SrBi2Cu2O4Te2 (I4/mmm) by r2SCAN+rVV10 → hyperbolic bandwidth 0.23 eV, mean imaginary part of the interband dielectric function from 800 to 2500 nm 10
MgAl3 (P63/mmc) by r²SCAN → hyperbolic bandwidth 0.00 eV, mean imaginary part of the interband dielectric function from 800 to 2500 nm 97
Y3Ru2Pt (P4/mmm) by r²SCAN → hyperbolic bandwidth 0.00 eV, mean imaginary part of the interband dielectric function from 800 to 2500 nm 35
Ru4Ga3Ge (Pmmm) by r²SCAN → hyperbolic bandwidth 0.00 eV, mean imaginary part of the interband dielectric function from 800 to 2500 nm 8.5
MnNi6Sn (P-6m2) by r²SCAN → hyperbolic bandwidth 0.00 eV, mean imaginary part of the interband dielectric function from 800 to 2500 nm 42
Ca3MgSc3Se8 (R-3m) by r²SCAN → hyperbolic bandwidth 0.00 eV, mean imaginary part of the interband dielectric function from 800 to 2500 nm 0.35
Y2Rh3PdGa4 (P-4m2) by r²SCAN → hyperbolic bandwidth 0.00 eV, mean imaginary part of the interband dielectric function from 800 to 2500 nm 43
Nb4Pt (C2/m) by r²SCAN → hyperbolic bandwidth 0.00 eV, mean imaginary part of the interband dielectric function from 800 to 2500 nm 72
NdMg2Cu9 (P63/mmc) by r²SCAN → hyperbolic bandwidth 0.00 eV, mean imaginary part of the interband dielectric function from 800 to 2500 nm 60
Zr5Ni2Rh (I4/mcm) by r²SCAN → hyperbolic bandwidth 0.00 eV, mean imaginary part of the interband dielectric function from 800 to 2500 nm 59
AgZnGa2 (Pmna) by r²SCAN → hyperbolic bandwidth 0.00 eV, mean imaginary part of the interband dielectric function from 800 to 2500 nm 51
Nb14MoSn (P4/mmm) by r²SCAN → hyperbolic bandwidth 0.00 eV, mean imaginary part of the interband dielectric function from 800 to 2500 nm 56
Sc2AgGa2 (C2/m) by r²SCAN → hyperbolic bandwidth 0.00 eV, mean imaginary part of the interband dielectric function from 800 to 2500 nm 38
Sr3In2Ga9 (Immm) by r²SCAN → hyperbolic bandwidth 0.00 eV, mean imaginary part of the interband dielectric function from 800 to 2500 nm 41
Pd2Pt5Sb (Pbam) by r²SCAN → hyperbolic bandwidth 0.00 eV, mean imaginary part of the interband dielectric function from 800 to 2500 nm 65
HgCd2 (I4/mmm) by r²SCAN → hyperbolic bandwidth 0.00 eV, mean imaginary part of the interband dielectric function from 800 to 2500 nm 35
AuInSn (P-1) by r²SCAN → hyperbolic bandwidth 0.00 eV, mean imaginary part of the interband dielectric function from 800 to 2500 nm 56
BaAu2Ga5 (Immm) by r²SCAN → hyperbolic bandwidth 0.00 eV, mean imaginary part of the interband dielectric function from 800 to 2500 nm 47
YSc4Mg (P4/mmm) by r²SCAN → hyperbolic bandwidth 0.00 eV, mean imaginary part of the interband dielectric function from 800 to 2500 nm 30
Pd6CuGa5 (P2/m) by r²SCAN → hyperbolic bandwidth 0.00 eV, mean imaginary part of the interband dielectric function from 800 to 2500 nm 14
Ca2Ir3ZnGe4 (P-4m2) by r²SCAN → hyperbolic bandwidth 0.00 eV, mean imaginary part of the interband dielectric function from 800 to 2500 nm 44
Au6ZnSn2 (Cmmm) by r²SCAN → hyperbolic bandwidth 0.00 eV, mean imaginary part of the interband dielectric function from 800 to 2500 nm 73
Cu5AgAl2 (Pbam) by r²SCAN → hyperbolic bandwidth 0.00 eV, mean imaginary part of the interband dielectric function from 800 to 2500 nm 6.7
FeNi3Zn2 (P4/mmm) by r²SCAN → hyperbolic bandwidth 0.00 eV, mean imaginary part of the interband dielectric function from 800 to 2500 nm 53
Sr2MgPd4Zn3 (P-4m2) by r²SCAN → hyperbolic bandwidth 0.00 eV, mean imaginary part of the interband dielectric function from 800 to 2500 nm 43
YAg (Pnma) by r²SCAN → hyperbolic bandwidth 0.00 eV, mean imaginary part of the interband dielectric function from 800 to 2500 nm 39
Ba2Pd4CuSb3 (P-4m2) by r²SCAN → hyperbolic bandwidth 0.00 eV, mean imaginary part of the interband dielectric function from 800 to 2500 nm 22
Ca4RhPd2 (R-3m) by r²SCAN → hyperbolic bandwidth 0.00 eV, mean imaginary part of the interband dielectric function from 800 to 2500 nm 44
Ti4Mo3Cu (Pmmm) by r²SCAN → hyperbolic bandwidth 0.00 eV, mean imaginary part of the interband dielectric function from 800 to 2500 nm 57
Ti4CuAu (P4/mmm) by r²SCAN → hyperbolic bandwidth 0.00 eV, mean imaginary part of the interband dielectric function from 800 to 2500 nm 42
Y5SbSe4 (Immm) by r2SCAN+rVV10 → hyperbolic bandwidth 0.00 eV, mean imaginary part of the interband dielectric function from 800 to 2500 nm 5.9
Ca4Ag2Zn (R-3m) by r²SCAN → hyperbolic bandwidth 0.00 eV, mean imaginary part of the interband dielectric function from 800 to 2500 nm 40